DFT results

1. TiCuGe (I4/mmm), (112) surface, sites: 1: RPA, on RPBE's structures adsorption energy of H in the RPA -0.38 eV
2. cadmium zinc hafnium nitride (CdZnHf4N3) (P3m1): r2SCAN energy of formation -1.3 eV per atom
3. BaSr2Sc6Zr6Sb6S3 (Immm): r2SCAN density 5.53 g/cm³, energy above competing phases 47 meV/atom, cohesive energy 4.87 eV/atom, states at Fermi level 0.66 per eV per atom
4. barium tantalum arsenide (Ba2TaAs3) (Pnma): an optimally tuned hybrid (PBE-based, with a spin-orbit correction) calculated excess of the least direct gap over the band gap, by the optimally tuned hybrid 0.15 eV